RPBE//rev-vdW-DF2 predicts that RuOF4* dissociation to RuF4* + O* at the (0001) surface of ruthenium (remark: this method puts whole depositions too far uphill) has a reaction energy relative to isolated adsorbed species, without coadsorbate interactions of -0.64 eV.